Task: estimate the r²SCAN+U with spin–orbit coupling result for electrons in SrNiF6 (space group R-3m).
Answer: maximum power factor per unit relaxation time (PF/τ) at 300 K 47 ×10¹⁰ W/(m K² s), maximum power factor per unit relaxation time (PF/τ) at 600 K 54 ×10¹⁰ W/(m K² s) and maximum power factor per unit relaxation time (PF/τ) at 900 K 52 ×10¹⁰ W/(m K² s)

Q: What does HSE06 with spin–orbit coupling give for free carriers (electrons) in triclinic FO4RhS (space group #2)?
A: The maximum power factor per unit relaxation time (PF/τ) at 300 K is 23 ×10¹⁰ W/(m K² s), the maximum power factor per unit relaxation time (PF/τ) at 600 K is 43 ×10¹⁰ W/(m K² s) and the maximum power factor per unit relaxation time (PF/τ) at 900 K is 54 ×10¹⁰ W/(m K² s).

Task: estimate the HSE06 with spin–orbit coupling result for p-type carriers in hexagonal GaN3Sr3 (space group #176).
Answer: maximum power factor per unit relaxation time (PF/τ) at 300 K 22 ×10¹⁰ W/(m K² s), maximum power factor per unit relaxation time (PF/τ) at 600 K 38 ×10¹⁰ W/(m K² s) and maximum power factor per unit relaxation time (PF/τ) at 900 K 48 ×10¹⁰ W/(m K² s)

Q: What does r²SCAN with spin–orbit coupling give for p-type carriers in trigonal SSeZr (space group #156) (remark: The undoped crystal's own electrons and holes change the coefficient by 10 μV/K or more up to 10¹⁹ per cm³ at 900 K, and the second set's often at heavier doping and lower temperature too. Those values hang on the gap, and on giving electrons and holes the same relaxation time. r2SCAN usually makes a gap too narrow. HSE06 gives these bands a gap of 1.19 eV)?
A: The maximum power factor per unit relaxation time (PF/τ) at 300 K is 9.8 ×10¹⁰ W/(m K² s), the maximum power factor per unit relaxation time (PF/τ) at 600 K is 27 ×10¹⁰ W/(m K² s) and the maximum power factor per unit relaxation time (PF/τ) at 900 K is 50 ×10¹⁰ W/(m K² s).

Task: estimate the HSE06 with spin–orbit coupling result for p-type carriers in tetragonal Al2AsP (space group #115).
Answer: maximum power factor per unit relaxation time (PF/τ) at 300 K 13 ×10¹⁰ W/(m K² s), maximum power factor per unit relaxation time (PF/τ) at 600 K 46 ×10¹⁰ W/(m K² s) and maximum power factor per unit relaxation time (PF/τ) at 900 K 87 ×10¹⁰ W/(m K² s)

Task: estimate the HSE06 with spin–orbit coupling result for electrons in SrCu2O4 (space group I41/a).
Answer: maximum power factor per unit relaxation time (PF/τ) at 300 K 7.0 ×10¹⁰ W/(m K² s), maximum power factor per unit relaxation time (PF/τ) at 600 K 14 ×10¹⁰ W/(m K² s) and maximum power factor per unit relaxation time (PF/τ) at 900 K 18 ×10¹⁰ W/(m K² s)

Q: What does r²SCAN with spin–orbit coupling give for p-type carriers in tetragonal Ag6O8SSi (space group #141) (remark: The undoped crystal's own electrons and holes change the coefficient by 10 μV/K or more up to 10¹⁹ per cm³ at 300 K, up to 10²⁰ at 600 K and up to 10²⁰ at 900 K, and the second set's often at heavier doping and lower temperature too. Those values, of which some even have their sign reversed, hang on the gap, and on giving electrons and holes the same relaxation time. r2SCAN usually makes a gap too narrow. HSE06 gives these bands a gap of 0.90 eV)?
A: The maximum power factor per unit relaxation time (PF/τ) at 300 K is 4.4 ×10¹⁰ W/(m K² s), the maximum power factor per unit relaxation time (PF/τ) at 600 K is 8.3 ×10¹⁰ W/(m K² s) and the maximum power factor per unit relaxation time (PF/τ) at 900 K is 7.4 ×10¹⁰ W/(m K² s).

Task: estimate the r²SCAN with spin–orbit coupling result for p-type carriers in orthorhombic O4Sr2Zr (space group #55).
Answer: maximum power factor per unit relaxation time (PF/τ) at 300 K 11 ×10¹⁰ W/(m K² s), maximum power factor per unit relaxation time (PF/τ) at 600 K 19 ×10¹⁰ W/(m K² s) and maximum power factor per unit relaxation time (PF/τ) at 900 K 23 ×10¹⁰ W/(m K² s)

Q: What does r²SCAN with spin–orbit coupling give for free carriers (electrons) in monoclinic La2O9SiTi2 (space group #12)?
A: The maximum power factor per unit relaxation time (PF/τ) at 300 K is 12 ×10¹⁰ W/(m K² s), the maximum power factor per unit relaxation time (PF/τ) at 600 K is 16 ×10¹⁰ W/(m K² s) and the maximum power factor per unit relaxation time (PF/τ) at 900 K is 17 ×10¹⁰ W/(m K² s).

Q: What does HSE06 with spin–orbit coupling give for electrons in Cs3(B12H12)Cl (space group R-3m)?
A: The (PF/τ)_max (300 K, abs(S) ≥ 100 μV/K) is 2.7 ×10¹⁰ W/(m K² s), the (PF/τ)_max (600 K, abs(S) ≥ 100 μV/K) is 12 ×10¹⁰ W/(m K² s) and the (PF/τ)_max (900 K, abs(S) ≥ 100 μV/K) is 30 ×10¹⁰ W/(m K² s).

Q: What does r²SCAN with spin–orbit coupling give for p-type carriers in monoclinic CuS3SnY (space group #11)?
A: The maximum power factor per unit relaxation time (PF/τ) at 300 K is 9.0 ×10¹⁰ W/(m K² s), the maximum power factor per unit relaxation time (PF/τ) at 600 K is 23 ×10¹⁰ W/(m K² s) and the maximum power factor per unit relaxation time (PF/τ) at 900 K is 35 ×10¹⁰ W/(m K² s).

Task: estimate the r²SCAN with spin–orbit coupling result for free carriers (electrons) in monoclinic calcium amide (Ca(NH2)2) (space group #14).
Answer: maximum power factor per unit relaxation time (PF/τ) at 300 K 2.8 ×10¹⁰ W/(m K² s), maximum power factor per unit relaxation time (PF/τ) at 600 K 7.8 ×10¹⁰ W/(m K² s) and maximum power factor per unit relaxation time (PF/τ) at 900 K 14 ×10¹⁰ W/(m K² s)

Task: estimate the HSE06 with spin–orbit coupling result for holes in Sc2Se2S (space group C2/m).
Answer: maximum power factor per unit relaxation time (PF/τ) at 300 K 4.9 ×10¹⁰ W/(m K² s), maximum power factor per unit relaxation time (PF/τ) at 600 K 13 ×10¹⁰ W/(m K² s) and maximum power factor per unit relaxation time (PF/τ) at 900 K 27 ×10¹⁰ W/(m K² s)

Task: estimate the r²SCAN with spin–orbit coupling result for electrons in BaPbO3 (space group Imma) (remark: The undoped crystal's own electrons and holes change the coefficient by 10 μV/K or more up to 10¹⁸ per cm³ at 300 K, up to 10¹⁹ at 600 K and up to 10²⁰ at 900 K, and the second set's often at heavier doping and lower temperature too. Those values hang on the gap, and on giving electrons and holes the same relaxation time. r2SCAN usually makes a gap too narrow. HSE06 gives these bands a gap of 0.49 eV).
Answer: maximum power factor per unit relaxation time (PF/τ) at 300 K 3.2 ×10¹⁰ W/(m K² s), maximum power factor per unit relaxation time (PF/τ) at 600 K 9.0 ×10¹⁰ W/(m K² s) and maximum power factor per unit relaxation time (PF/τ) at 900 K 16 ×10¹⁰ W/(m K² s)

Q: What does HSE06 with spin–orbit coupling give for p-type carriers in cubic As7In8P (space group #216)?
A: The maximum power factor per unit relaxation time (PF/τ) at 300 K is 7.3 ×10¹⁰ W/(m K² s), the maximum power factor per unit relaxation time (PF/τ) at 600 K is 25 ×10¹⁰ W/(m K² s) and the maximum power factor per unit relaxation time (PF/τ) at 900 K is 46 ×10¹⁰ W/(m K² s).

Task: estimate the r²SCAN with spin–orbit coupling result for p-type carriers in rhombohedral Ag3Se3Y (space group #148) (remark: The undoped crystal's own electrons and holes change the coefficient by 10 μV/K or more up to 10¹⁸ per cm³ at 900 K, and the second set's often at heavier doping and lower temperature too. Those values hang on the gap, and on giving electrons and holes the same relaxation time. r2SCAN usually makes a gap too narrow. HSE06 gives these bands a gap of 1.49 eV).
Answer: maximum power factor per unit relaxation time (PF/τ) at 300 K 11 ×10¹⁰ W/(m K² s), maximum power factor per unit relaxation time (PF/τ) at 600 K 26 ×10¹⁰ W/(m K² s) and maximum power factor per unit relaxation time (PF/τ) at 900 K 37 ×10¹⁰ W/(m K² s)